Simulation summary

At the r²SCAN level, SrY3Si4 (Cm, monoclinic) shows a mean distance from Y to its 7 nearest neighbours of 3.064 Å and a mean distance from Sr to its 7 nearest neighbours of 3.115 Å. According to HSE, YSeO3F (P21/m, monoclinic) has a volume of 16.8 Å³/atom. According to CAM-B3LYP, Sr2CrNbO6 (C2/m, monoclinic) (remark: not the ground state) has a magnetic moment of 0.30 μB/atom. At the GGA-PBEsol level, LaNi2PO (Cmcm, orthorhombic) shows a bulk modulus of 162 GPa.